DFT results

Compound, System, Method, Remark, Result
O₃ adsorbed on GaN(101̄0) with one NH₂ on each top Ga and one H on each top N, 1.01 intact molecules per nm², r²SCAN+rVV10, "at best metastable, as a reacted form is lower in r2SCAN+rVV10", "shortest hydrogen bond (N-H···O, from the surface's H to the acceptor) 2.10 Å; largest change in O-O bond length on adsorption 0.037 Å"
"atomic N adsorbed on chlorinated α-Al2O3(0001), with 5.1 terminal Cl and 5.1 bridging OH per nm²", θ = 0.73 nm⁻², r²SCAN+rVV10, "at best metastable, as a reacted form is lower in r2SCAN+rVV10", "shortest hydrogen bond (O-H···N, from the surface's H to the acceptor) 2.02 Å"
adsorbed HBr on β-Si₃N₄(0001) terminated with 6.0 Cl plus 6.0 NH per nm², 0.67 intact molecules per nm², r²SCAN+rVV10, -, "shortest hydrogen bond (Br-H···Cl, from the adsorbate's H to the acceptor) 2.59 Å; largest change in Br-H bond length on adsorption 0.006 Å"